At the r2SCAN meta-GGA level, SrCaLa2CoTe2O12 (R3, no. 146) shows a V/N of 12.9 Å³ per atom.